DFT results

Crystal & Symmetry & System & Theory & Remark & Result \\
\hline
aqueous [RuI(H2O)5]²⁺ & - & octahedral, doublet & ωB97M-V/SMD//B3LYP-D4 with 12 explicit outer waters & - & summed IAO partial charge of the outer waters 0.83 e \\
(CH$_{3}$)$_{3}$CN adsorbed on the Si-terminated (112) surface of tetragonal WSi$_{2}$ & - & - & RPBE//rev-vdW-DF2 & the same calculation in rev-vdW-DF2 missed its lab check & formation energy E$_{f}$ with respect to gaseous CH$_{4}$, NH$_{3}$ and H$_{2}$ 3.66 eV \\
samarium-doped Hf$_{0.5}$Zr$_{0.5}$O$_{2}$ in the polar Pca2_1 phase, Sm on 12.5% of cation sites with compensating V_O on 3.12% of O sites & - & stress-free, one quasi-random Hf14Zr14Sm4O62 cell, single domain, axis 1 the long one and 3 along the polarization as counted from fluorite & r²SCAN & not checked against measurements; the polar phase is strongly distorted; functionals disagree widely & piezoelectric modulus d$_{33}$ 0.7 pm/V; effective piezoelectric coefficient d33,f of a clamped film along c 0.15 pm/V \\
dissociative attachment of a free electron to CrO$_{2}$Br (gas phase, products CrO$_{2}$⁻ and Br) & - & - & r2SCAN-D4//ωB97X-D3(BJ) & not checked against measurements & minimum energy thermochemically required for the reaction at 0 K 0.98 eV \\
La occupying one Hf site in a stack of orthorhombic-phase Hf$_{0.5}$Zr$_{0.5}$O$_{2}$ between (111)-oriented TiN electrodes & - & 7.7 Å from the electrode's outer plane at interface 2, in the orthorhombic Hf0.5Zr0.5O2, at a site bonded to 7 O, 6.3×10¹³ per cm² & r²SCAN & one site in one model; not checked against measurements & energy of formation with respect to double hexagonal close-packed lanthanum and hexagonal close-packed hafnium, with the Fermi level set by the electrode 0.11 eV \\
Br-covered Ge(111) & - & reaction H2(g) + Br* → H* + HBr(g) (exchange with a surface group; the two bonds swap partners) at a surface Ge atom, 1.25 nm² cell & transition-state theory on HSE06-D3(BJ)//r2SCAN+rVV10 with a CCSD(T) cluster correction & not checked against measurements; a higher saddle may lie on the way & log10 of the rate in s⁻¹ per unoccupied site for gas-phase reactant at 1 Torr crossing the barrier at 300 °C -17.3; log10 of the rate in s⁻¹ per unoccupied site for gas-phase reactant at 1 Torr crossing the barrier at 400 °C -14.1; log10 of the rate in s⁻¹ per unoccupied site for gas-phase reactant at 1 Torr crossing the barrier at 500 °C -11.8 \\
oxygen at the asymmetric (10 $\bar{9}$ $\bar{1}$ 7)/(5 $\bar{1}$1 6 7) grain boundary with 22° misorientation in hexagonal close-packed ruthenium & - & lowest arrangement found, 6.75 solute atoms per nm² & r²SCAN & not checked against measurements & segregation energy from its most stable site in bulk Ru, mean per solute atom (negative if bound) -2.53 eV \\
the gas-phase dissociative electron attachment e⁻ + Ge(OH)(Me-amd) → Ge(Me-amd) + OH⁻ & - & Me-amd: N,N'-dimethylacetamidinato & ωB97M-V//ωB97X-D3(BJ) & not checked against measurements & minimum energy thermochemically required for the reaction at 0 K 2.45 eV \\
an adlayer of CH3C on Ni-terminated δ-Ni2Si(100) (axes b < a < c) & - & 1.05 nm² cell & RPBE//rev-vdW-DF2 & not checked against measurements; lies above a mixture of thinner and denser layers in rev-vdW-DF2 & E$_{f}$ per adsorbate at 3.8 nm⁻² (average, referenced to CH$_{4}$(g) and H$_{2}$(g)) 3.16 eV; E$_{f}$ per adsorbate at 6.7 nm⁻² (average, referenced to CH$_{4}$(g) and H$_{2}$(g)) 3.20 eV \\
gas-phase dissociative electron attachment e⁻ + Hf(tBu)Cl3 → HfCl3⁻ + tBu & - & - & r2SCAN-D4//ωB97X-D3(BJ) & not checked against measurements & minimum energy thermochemically required for the reaction at 0 K 1.63 eV \\
hydroxylated monoclinic ZrO$_{2}$($\bar{1}$11) with 4.5 bridging OH nm⁻² & - & reaction Ru(tmm)(CO)3 → Ru(tmm)(CO)2* + CO (Ru(tmm)(CO)3 = tricarbonyl(trimethylenemethane)ruthenium) at a full inhibitor layer of trimethoxy(propyl)silane (bound by Si(nPr)(OMe)3 + H* → SiC5H13O2* + CH4O; 2.3 per nm²), 1.33 nm² cell & r2SCAN+rVV10 & not checked against measurements; from a constrained structure, not a true saddle & apparent barrier (transition state vs. separated reactants) 4.99 eV; activation energy from the adsorbed state 5.51 eV; shift of the transition-state energy by the inhibitor, inhibited less uninhibited surface, each at its best site 4.29 eV \\
bcc molybdenum (110) junction containing 28.5 oxygen atoms per square nanometre at the interface & - & listed from the bottom up, close-packed rows parallel & r²SCAN & an idealized interface; a lower structure may exist & mean net Bader charge on interlayer O -1.11 e; shortest O–Mo interatomic distance 1.98 Å \\
SiC & P6$_{3}$mc & one P atom replacing one Si atom at the (3,1)-type single Shockley SF on (0001), 4H polytype, Zhdanov numbers counted towards the Si face, charge +1, relative to its cubic site in the bulk on the polar fault's lower-energy side & r2SCAN (VASP) & not checked against measurements; uncertain by about 0.005 eV from the potential step across the fault & site energy at 0.9 Å from the fault center toward the anion face (cubic stacking) 0.040 eV; E$_{seg}$ (hexagonal stacking, 1.6 Å from the fault midplane toward the cation face) 0.115 eV; site energy at 3.5 Å from the fault center toward the anion face (cubic stacking) 0.000 eV; E$_{seg}$ (hexagonal stacking, 4.1 Å from the fault midplane toward the cation face) 0.079 eV; E$_{seg}$ (hexagonal stacking, 14.2 Å from the fault midplane toward the cation face) 0.055 eV \\
the gas-phase dissociation AlMe2(SMe)⁻ → AlMe2 + SMe⁻ & - & - & ωB97M-V//ωB97X-D3(BJ) & not checked against measurements & ΔE of dissociation at 0 K 2.24 eV \\
bare TiN(100) & - & tricarbonyl(trimethylenemethane)ruthenium adsorbed on a full inhibitor layer of hexafluoroacetylacetone (enol) (bound by Hhfac → C5HO2F6* + ½ H2; 2.8 per nm²), 1.78 nm² cell & optB88-vdW//r2SCAN+rVV10 & not checked against measurements; its electronic state is in doubt & E$_{ads}$ of the molecule (negative = bound) -0.56 eV \\
amorphous oxide of In and Ga in the atomic ratio 1:5 & - & O vacancy holding one H (charge 0; with one electron trapped on metals) & r²SCAN & not checked against measurements; a learned potential made the glass; such forms are almost never the stable ones; some sites may ionize in a larger cell; some sites aren't minima in HSE06 & standard deviation σ of the entire electron paramagnetic resonance spectrum due to indium, gallium and hydrogen hyperfine splittings, mean of 13 sites 284.0 mT; rms width of the whole ESR spectrum from In, Ga and H hyperfine splittings (smallest of 13 sites) 114.3 mT; maximum standard deviation of the full EPR spectrum due to In, Ga and H hyperfine coupling among 13 sites 663.5 mT; standard deviation (1σ) across 13 sites of the overall rms ESR linewidth from In, Ga and H hyperfine coupling 183.3 mT \\